formula & space group & system & theory & remark & result \\
\hline
amorphous indium zinc oxide with an atomic In:Zn ratio of 1:5 & - & O atom (neighbours Zn at 1.93 Å (which has 4 O), Zn at 1.97 Å (4 O), In at 2.08 Å (5 O)), defect-free, melt-quenched sample 1 & r2SCAN ΔSCF & not checked against measurements; a learned potential made the glass & O 1s chemical shift in binding energy, referenced to the average of all O sites in the defect-free film -0.32 eV \\
the 180° domain wall on (11-20) in wurtzite Al0.875La0.125N & - & the armchair inversion boundary, one random arrangement of 240 sites & LDA on r2SCAN+rVV10 geometries & not checked against measurements & domain wall energy per unit area 265 mJ/m²; average domain wall migration barrier per unit area for a one-step advance of a flat wall 248 mJ/m² \\
amorphous Ga-Zn oxide (Ga:Zn = 5:1) & - & Ga atom (bonded to 4 O at 1.79 to 1.92 Å), defect-free, quenched sample 2 & HSE06 on r2SCAN geometries & such values missed their lab check; a learned potential made the glass & ⁷¹Ga quadrupole coupling constant (C_Q) 24.6 MHz \\
AlMeCl2 adsorbed on bare monoclinic ZrO2(-111) & - & molecular adsorption, coverage 0.75 nm⁻² & r2SCAN+rVV10 & - & adsorption-induced deformation energy of the surface 0.79 eV; E$_{def}$(adsorbate) 0.90 eV; interaction term of the adsorption energy, with adsorbate and surface in their deformed geometries -5.02 eV; E$_{ads}$,nl (nonlocal dispersion part of the adsorption energy) -0.40 eV \\
amorphous indium gallium zinc oxide with an atomic ratio of In:Ga:Zn = 2:1:3 & - & In atom (bonded to 6 O at 2.08 to 2.43 Å), defect-free, melt-quenched sample 1 & r2SCAN with semicore states & such values missed their lab check, which had only other elements; a learned potential made the glass & ¹¹⁵In nuclear quadrupole coupling constant (C_Q) -225 MHz \\
OH adsorbed on α-cristobalite SiO2(101) with 4.9 single silanols per nm² & - & coverage 0.61 per nm², intact & RPBE-D3//r2SCAN+rVV10 & the same calculation in r2SCAN+rVV10 missed its lab check & E$_{ad}$ (negative values indicate attraction to the surface) -0.43 eV \\
gaseous Si2H4 & - & name: disilene & B2GP-PLYP-D3(BJ)//ωB97X-D3(BJ) & not checked against measurements & E(neutral) − E(anion) at the anion's equilibrium geometry 1.62 eV \\
B-doped wurtzite AlN with B on 20.8% of cation sites & - & zero external stress, single Al$_{38}$B$_{10}$N$_{48}$ SQS cell, concerted ferroelectric switching via layered hexagonal geometry & r2SCAN+rVV10 & - & volume per cation site (TS) 18.67 Å^3; c/a ratio at the saddle point 1.447; calculated band gap (at the transition state) 3.76 eV \\
ML WS$_2$/ML Al$_2$Se$_3$ vdW heterostructure (Al$_2$Se$_3$ in the polar α-In$_2$Se$_3$ phase) & - & 2×2 on √3×√3 cells, rotated by 30°, the polar layer strained to fit, as the polar layer's dipole switches from away from WS2 to toward it & rev-vdW-DF2 with spin-orbit coupling & not checked against measurements & valence-band offset shift Δ[E$_v$(WS$_2$) − E$_v$(polar layer)] -1.754 eV; Δ[⟨φ⟩(WS$_2$ atoms) − ⟨φ⟩(polar-layer atoms)] 1.749 V \\
bare (0001) face of ruthenium & - & reaction [C5H7O2]* + Ru(chd)(CO)3 → [C5H7O2]Ru(chd)(CO)2* + CO (Ru(chd)(CO)3 = tricarbonyl(1,3-cyclohexadiene)ruthenium) at a full inhibitor layer of acetylacetone (enol) (bound by Hacac → C5H7O2* + ½ H2; 2.5 per nm²), lateral cell area 1.57 nm², under 10 Pa of gas & transition-state theory on rev-vdW-DF2//r2SCAN+rVV10 & not checked against measurements; an unconfirmed saddle; with estimated vibrations & common logarithm of the forward reaction rate coefficient (per second, from the adsorbed state) at 250 °C -7.0 \\
a 3-atom Ta cluster on bare TiN(100) & - & lowest flat-lying form & r2SCAN+rVV10 & - & smallest Ta-Ta separation within the cluster 2.52 Å; nearest-neighbor distance to a surface N atom 2.01 Å; sum of the Bader charges of the cluster atoms 0.56 e; μ$_{spin}$(cluster), Hirshfeld 1.6 μ_B; cluster adhesion energy referenced to the unrelaxed gas-phase cluster in its supported shape (positive means bound) 8.86 eV \\
amorphous In-Ga-Zn oxide (In:Ga:Zn = 5:1:6) & - & O atom (bonded to 2 In, 1 Ga and 1 Zn; 2.84 Å from the defect) at an O vacancy holding one H (charge -1; as H on metal; the missing O was bonded to 1 In, 1 Ga and 1 Zn; nearest metals In at 1.7 Å, In at 2.0 Å, In at 2.3 Å, Zn at 2.3 Å and Zn at 3.7 Å) & HSE06 on r2SCAN geometries & such values missed their lab check; a learned potential made the glass; the structure isn't a minimum in HSE06; metals trap two of the electrons, and in HSE06 such forms are almost never as stable as charge +1 & ¹⁷O NMR quadrupolar coupling parameter C_Q 3.30 MHz \\
gaseous OsF3 & - & name: osmium trifluoride & binary-encounter-Bethe (BEB) theory on Hartree-Fock orbitals with an ωB97M-V threshold & not checked against measurements; Hartree-Fock's electronic state may differ from DFT's & Maxwellian electron-impact ionization rate coefficient at T$_e$ = 2 eV 5e-17 m³/s; Maxwellian electron-impact ionization rate coefficient at T$_e$ = 3 eV 5.2e-16 m³/s; Maxwellian electron-impact ionization rate coefficient at T$_e$ = 5 eV 4.6e-15 m³/s; Maxwellian electron-impact ionization rate coefficient at T$_e$ = 10 eV 3.2e-14 m³/s \\
monoclinic hafnium oxide & #14 & substitutional arsenic on the hafnium site, q = +1 & r2SCAN & - & average partial charge from Bader analysis of 2 hafnium atoms 3.4 Å away from the defect center 2.65 e; atoms-in-molecules (AIM) charge of one oxygen atom 3.5 Å from the defect's center -1.29 e; average partial charge from Bader analysis of 2 hafnium atoms 3.6 Å away from the defect center 2.66 e; atoms-in-molecules (AIM) charge of one oxygen atom 3.7 Å from the defect's center -1.28 e; atoms-in-molecules (AIM) charge of one hafnium atom 3.8 Å from the defect's center 2.66 e \\
atomic Cl adsorbed on Ge(110), with one H on each top Ge atom & - & coverage 0.74 per nm² & RPBE-D3//r2SCAN+rVV10 & not checked against measurements; a bond of the surface opens & E$_{ad}$ (negative values indicate attraction to the surface) -1.72 eV; energy of adsorption from half an isolated Cl$_2$ molecule -0.42 eV \\
H2O/2OH defect from one additional water molecule in reduced-density a-InGaZnO$_4$ (5.53 g/cm³) & - & at a site beside a void where it rests at charge 0 as two hydroxyls, with O bonded to Zn at 1.92 Å, In at 2.13 Å, and O bonded to Zn at 1.89 Å, Zn at 1.93 Å, Fermi level at the conduction band minimum, against water vapour & HSE06 (relaxed in HSE06) & a learned potential made the glass; not checked against measurements, and a related check on crystals missed; without dispersion; one site in one model & E$_{form}$, charge state 0 -0.82 eV \\
HfRuGe & P-62m & r2SCAN structure & r2SCAN + Boltzmann transport with a constant mean free path & not checked against measurements & [ρ(B) − ρ(0)]/ρ(0) (orbital, B ⊥ J, mean of three axes, Bλ = 100 T nm) 1.1 %; [ρ(B) − ρ(0)]/ρ(0) (orbital, B ⊥ J, mean of three axes, Bλ = 1000 T nm) 50 %; longitudinal orbital magnetoresistance Δρ/ρ at Bℓ = 100 T nm, averaged over three axes 0.42 %; longitudinal orbital magnetoresistance Δρ/ρ at Bℓ = 1000 T nm, averaged over three axes 11 % \\
indium phosphide & - & substitutional titanium on the indium site, charge +1, defect conc. 1E20 cm-3, w/o free-carrier scattering & HSE06 (partly with r2SCAN force constants) + T-matrix and Boltzmann transport & the same calculation in r2SCAN missed its lab check on dopants that give free carriers & lattice thermal conductivity at 300 K with defect scattering from the mass difference only 43.8 W/(m K) \\
rutile titanium dioxide & #136 & substitutional silver on the titanium site, total magnetic moment 0 μB for q = -1 and 1 μB for q = -2, metastable configuration at q = -2 & r2SCAN & the spin is unsure; depends on the cell's size & offset ΔQ of the potential energy curve minima for charge states -1 and -2 2.08 amu^½ Å; largest single-atom relaxation between charge states -1 and -2 0.19 Å \\
gas-phase dissociation SnMe2 → SnMe + CH3 & - & - & PBE0-D3(BJ)//ωB97X-D3(BJ) & not checked against measurements & dissociation energy at 0 K 2.30 eV \\
dissociative electron attachment to gas-phase MoF$_4$Cl yielding Cl⁻ and MoF$_4$ & - & - & B2GP-PLYP-D3(BJ)//ωB97X-D3(BJ) & not checked against measurements & E$_{th}$ (thermochemical, 0 K) -0.83 eV \\
aluminum nitride & - & substitutional sodium on the aluminum site & r2SCAN with HSE06 band edges + a polaron self-interaction correction & the host's gap may be too narrow & E(-/2-) - E$_{VBM}$ 2.26 eV; E$_{CBM}$ - E(-/2-) 3.34 eV \\
the sublimation 1/4 Mo4F20(s) → MoF5(g) & - & molecular crystal, space group C2/m, 1 formula unit per primitive cell & rev-vdW-DF2 & this method missed its lab check on differences between like compounds; probably too high, as the crystal has no thermal expansion or disorder; the crystal's vibrations may need more k-points; a very soft mode may overstate the entropy and pressure & Δ$_{sub}$S at 298 K and 1 bar 191 J/(mol K) \\
Rh(acac)(cod) + SiH$_4$ → RhH(SiH$_3$)(acac)(cod) (oxidative addition, gas phase) & - & acac: acetylacetonate, cod: 1,5-cyclooctadiene & PW6B95-D3(BJ)//ωB97X-D3(BJ) & the same calculation in ωB97M-V missed its lab check on activation energies & activation enthalpy ΔH‡ at 298 K for the singlet pathway from isolated reactants 31.5 kJ mol⁻¹ \\
H_i in a-In-Ga-Zn-O (In:Ga:Zn = 1:3:6) & - & q = -1, H attached to an O that binds Ga at 1.90 Å, Zn at 2.08 Å and Zn at 2.18 Å, with the second-nearest O 1.69 Å from H & r2SCAN & a learned potential made the glass; this method's wavenumbers just missed their lab check & calculated harmonic O-H stretch frequency 2969 cm^-1; O-H bond length 1.005 Å; net atomic charge of H from Bader analysis 0.63 e \\
trigonal ditungsten carbide & #162 & hydrogen interstitial defect, 1 bar H$_2$ atmosphere, in the absence of compound formation & r2SCAN+rVV10 on rescaled r2SCAN geometries & not checked against measurements & log₁₀ solubility of H (H/host atomic ratio) at 100 °C -10.5; log₁₀ solubility of H (H/host atomic ratio) at 400 °C -7.2; log₁₀ solubility of H (H/host atomic ratio) at 800 °C -5.7 \\
dissociative (e,2e) reaction of gas-phase MoH$_2$F$_2$ leading to atomic F and rearranged MoH$_2$F⁺ & - & - & ωB97M-V//ωB97X-D3(BJ) & not checked against measurements; a ground state's spin is unsure & E$_{th}$ (thermochemical, 0 K) 13.50 eV \\
amorphous indium gallium oxide with an atomic In:Ga ratio of 1:2 & - & O atom (bonded to 2 In and 1 Ga at 1.87 to 2.09 Å), defect-free, melt-quenched sample 2 & r2SCAN with semicore states & such values missed their lab check; a learned potential made the glass & ¹⁷O NMR quadrupolar coupling parameter C_Q 5.11 MHz \\
H-terminated Si(100)-(2×1), one H per dimer atom, with 1.7 HF per nm² adsorbed & - & reaction HF(g) → HF(surface, split or whole), cell area 1.18 nm² & rev-vdW-DF2//r2SCAN+rVV10 & r2SCAN+rVV10 missed its lab check on metals; a rebuilt layer, which a real surface needn't reach & avg. reaction energy, zero to current coverage -1.33 eV; incremental reaction energy, averaged from 0.8 per nm² up to this coverage -1.50 eV \\
the aqueous conversion of [Hg(C5H7O2)(H2O)]⁺ (linear, singlet, ligand bound by 1 C) to [Hg(C5H7O2)(H2O)2]⁺ (T-shaped, singlet, ligand bound by 1 C) & - & balanced by liquid water; ligand, in any protonation state: acetylacetonate & ωB97M-V/SMD//B3LYP-D4 with no outer waters & not checked against measurements & standard Gibbs energy change at 25 °C 5.6 kJ mol⁻¹ \\
β-Si3N4(0001) with 6.0 OH and 6.0 NH per nm² & - & etch step (*N)2(*NH)Si(OH) + HF(g) → (*N)(*NH)SiF(OH) + *NH (HF breaking the Si-N back bond (to *N)), 1.50 nm² cell & HSE06-D3(BJ)//r2SCAN+rVV10 with a CCSD(T) cluster correction & r2SCAN+rVV10 missed its lab check on barriers; the surface is metastable, as it has a lower form & reaction barrier measured from the adsorbed initial state 1.36 eV; transition-state energy minus the sum of the isolated reactant energies 0.94 eV; E$_a$,rev 0.88 eV \\
NbRhP & Pnma & r2SCAN structure, axes b < a < c & LAK + Boltzmann transport with a constant mean free path & the same calculation in r2SCAN missed its lab check; a component's sign depends on the scattering that is assumed & ordinary Hall coefficient for B ∥ a and ω$_{cτ}$ ≪ 1 at 295 K (R$_H$ < 0 for electrons) 0.352 ×10⁻¹⁰ m³/C; normal Hall coefficient at 295 K (low field along b, negative for n-type conduction) -5.61 ×10⁻¹⁰ m³/C; ordinary part of the weak-field Hall coefficient at 295 K for H//c (R$_H$ < 0 if electron-like) -3.17 ×10⁻¹⁰ m³/C; ordinary Hall coefficient R$_0$ in the weak-field limit at 295 K, averaged over directions (negative for electron-like carriers) -2.81 ×10⁻¹⁰ m³/C \\